Calculated properties

Crystal	Method	Remark	E_TS − E_IS, with the reactants adsorbed separately as the initial state [eV]
MoO₂Br₂(a) + Si(CH₃)₃(a) → MoO₂Br(a) + SiBr(CH₃)₃(a) on a Mo(110) surface	RPBE//rev-vdW-DF2	the saddle is only one stage's, and another may be higher; DFT didn't follow the whole path	1.64
Zn(C₂H₅)₂Cl(a) + RuCl₃(a) → Ru(C₂H₅)Cl₃(a) + Zn(C₂H₅)Cl(a) on a Ru(0001) surface	optB88-vdW//rev-vdW-DF2	the same calculation in rev-vdW-DF2 missed its lab check; only an estimate, as no saddle converged; a reactant or product has no intact minimum	0.05